First-principles data

- AgCuGeSe3 in Cc, (110) surface, Cu termination above Se: DFT-r2SCAN work function 4.2 eV
- ZrO2 in P42/nmc, Sr on Zr's site: DFT-HSE06 (remark: further charges may be stable) trap level Et − Ev (0/2-) 1.24 eV, trap depth Ec − Et (0/2-) 4.48 eV
- Ni2Ga in P63/mmc, neutral Va_Ga, in the gallium-rich limit: DFT-r2SCAN (remark: Another defect let the crystal relax to a form that is 6 meV per atom lower, so the crystal may be unstable, though in a metal so small a gain may come from the sampling of k-points) ΔEf 1.4 eV
- Mg4ZnO5 in C2/m, Va_O, atomic position 4i: 0.4, 0, 0.1: r2SCAN with HSE06 band edges (remark: further charges may be stable) no. of unpaired electrons for defect charge +2 0.00, no. of unpaired electrons for defect charge +1 1, no. of unpaired electrons for defect charge 0 0.00
- BaLa2ZnO5 in I4/mcm, (101) surface, ending in half a plane of O over La, from the bulk band edges: DFT-HSE06 electron affinity χ 1.3 eV
- WMo2Al in Ama2, (100) surface, half a plane of Mo termination above WMoAl: DFT-r2SCAN E_surf 3.0 J/m²
- BaGa2Se4 in Cccm, Se_i: DFT-HSE06 trap level Et − Ev (2+/0) 0.86 eV, trap depth Ec − Et (2+/0) 1.95 eV, acceptor ionization energy (0/1-) 2.66 eV, trap depth Ec − Et (0/1-) 0.15 eV
- C2H5NaO6P2Zn in P21/c, F_O, Wyck. 4e, frac. coords [0.38, 0.54, 0.08]: DFT-HSE06 trap level Et − Ev (1+/1-) 3.92 eV, trap depth Ec − Et (1+/1-) 2.66 eV
- Ni2Te in P-3m1: r2SCAN+rVV10 exfoliation energy 28.3 meV/Å², exfoliation energy E_exf 65 meV per atom, monolayer density of states at the Fermi level 0.56 per eV per atom, single-layer work function Φ 4.26 eV, vertical distance between the top and bottom atoms of a layer 4.28 angstrom
- cubic double perovskite Sr2AlNbO6, vacancy-mediated O self-diffusion, ion charge: -2, path: the easiest: r2SCAN on a learned potential's paths migration energy 0.83 eV
- beta-Ga2O3 in C2/m, C on O's site next to N on O's site: DFT-HSE06 Eb (Fermi level in the middle of the gap, > 0 is attractive) 2.51 eV, Eb (Fermi level at the conduction band minimum, > 0 is attractive) 1.14 eV, Eb (neutral pair from neutral constituents, > 0 is attractive) 1.92 eV
- BN, Ni migration by the interstitial mechanism, zinc-blende, charge 0: RPA+ on r2SCAN's orbitals (remark: this method missed its lab check) 3D migration barrier 1.30 eV
- BaSrCu2Se2F2 in P4mm, substitutional vanadium on the Cu site: r2SCAN with HSE06 band edges no. of unpaired electrons for defect charge +2 2, no. of unpaired electrons for defect charge +1 3, no. of unpaired electrons for defect charge 0 4, no. of unpaired electrons for defect charge -1 5
- InSb-I, (100) surface, half a plane of In termination above Sb, from the bulk band edges: DFT-HSE06 electron affinity χ 4.2 eV [lab value: InSb (cubic, F-43m): electron affinity 4.59 eV]
- Hf2(AsO4)2(SO4) in Cc, (010) surface, ending in half a plane of Hf over O, 3 O, 2 O, 2 O, AsS, 3 O and O, from the bulk band edges: DFT-r2SCAN valence band maximum below the vacuum level 8.4 eV
- CsSCN in Pnma, H_i: r2SCAN+rVV10 with HSE06 band edges ZPL (e⁻ capture at q = +1) 2.75 eV, lattice reorganization energy λ (e⁻ capture, initial q = +1) 1.37 eV, mean phonon energy of the q → q − 1 electron-capture transition with q = +1 77 meV, classical barrier height Eb for radiationless electron capture at defect charge +1 0.35 eV, emission peak energy for radiative electron capture in charge state +1 1.38 eV, emission FWHM at 300 K for electron capture in charge state +1 0.80 eV